Calculated properties

Within rev-vdW-DF2, the reaction MoH2Cp2* → MoHCp2* + H* on Si-terminated tetragonal MoSi2(112) precovered with 4.8 I per nm² (lateral cell area: 1.65 nm²) (remark: the surface itself rearranges; the layer rearranges into a higher form than its reference, and a lower one may exist) is found to have a Mo-H separation at the saddle point for the dissociating bond of 2.23 Å, an imaginary frequency of the transition state (magnitude, rigid slab) of 726 1/cm, a net atomic Bader charges summed over the adsorbate in the transition state of 0.27 e and a change in forward activation energy on including zero-point energy of -0.10 eV.